DFT results

| compound | space group | theory | energy above hull (E_hull) [meV per atom] | atomization energy per atom [eV atom⁻¹] | calculated density [g cm⁻³] |
|---|---|---|---|---|---|
| Na₂MnH₉ | P-62m | r2SCAN meta-GGA | 0.0 | 2.34 | 1.89 |
| BaAg₂S₂ | I4₁/amd | r2SCAN+rVV10 | 15 | 4.00 | 5.30 |